crystal & symmetry & case & method & result \\
\hline
L11 PtCu & R-3m & - & PBEsol & density of states within about 0.2 eV of the Fermi level 0.418 states/eV per atom; mean Fermi velocity 7.453 10⁵ m/s \\
B2 MgAu & Pm-3m & (110) surface, 9.2 Å film & LDA & density of states within about 0.2 eV of the Fermi level 0.313 states/eV per atom \\